{"compound": "Mn3Co4Al", "space_group": "No. 65", "system": "+1.5% biaxial strain in the (001) plane", "method": "PBEsol+DMFT", "calculated band gap [eV]": 0.00}
{"compound": "cubic Laves phase NpRu2", "method": "HSE", "remark": "doubtful", "net magnetic moment [μB per atom]": 0.76}